With r²SCAN, we obtain for Mo$_{3}$O$_{12}$Pr$_{2}$ in C2/c (remark: 4f moments left out) a magnetic moment of 0.00 μB/atom. With r²SCAN, we obtain for AgLaNaSi$_{3}$ in Fmmm a magnetic moment of 0.00 μB/atom. Calculations on Ca$_{2}$N$_{8}$Si$_{5}$ in Cc with HSE yield a magnetic moment of 0.00 μB/atom. With r²SCAN, we obtain for HfZrAs in Pnma a magnetic moment of 0.00 μB/atom. With r2SCAN+rVV10, we obtain for O$_{12}$W$_{2}$Y$_{5}$ in C2/m (remark: the magnetic order is undecided) a magnetic moment of 0.00 μB/atom. Calculations on C$_{4}$Hf$_{4}$Zr in P-1 with r²SCAN yield a magnetic moment of 0.00 μB/atom. Calculations on Ni$_{3}$Y$_{2}$ in Cmce with r²SCAN yield a magnetic moment of 0.00 μB/atom. Calculations on hexagonal elpasolite Cs$_{2}$F$_{6}$GaNa with r2SCAN+rVV10 yield a magnetic moment of 0.00 μB/atom.